{"compound": "Ru", "space_group": "No. 194", "system": "cleavage fracture on a (0001) plane decorated with Ge_Ru substitutional defects, 3.95 Ge atoms/nm² (1 per 4 primitive surface cells), charge-neutral supercell, cleaved between atomic layers 2.13 Å apart, Ge on the relaxed cleavage surface", "method": "DFT (r2SCAN)", "remark": "r2SCAN probably overstates the clean faces' magnetism", "E_vac − EF (of the face with Ge) [eV]": 4.69}